DFT results

compound; case; method; remark; lower bound of log10 of the TiN(100)-to-Al2O3 uptake-rate ratio at 250 °C; upper limit of log10 of the uptake rate on TiN(100) over that on Al2O3 at 250 °C
bare TiN(100) versus amorphous Al2O3 with 7.2 OH per nm²; "initial uptake of bis(ethylbenzene)molybdenum after the inhibitor 3-hexyne (100 Pa; a full layer wherever it stays), precursor gas at 10 Pa"; transition-state theory on rev-vdW-DF2//r²SCAN+rVV10 (no better than guessing on published processes); "this method missed its lab check on sticking probabilities; first steps on ideal surfaces, not a film's selectivity; one patch of a glass that a learned potential made; the limits are for a further step that takes 1 s or no time; the slab has a lower form; this approach missed its lab check on selectivity; uptake on Al2O3 may be too low; uptake on TiN(100) may be too low"; 3.9; 7.3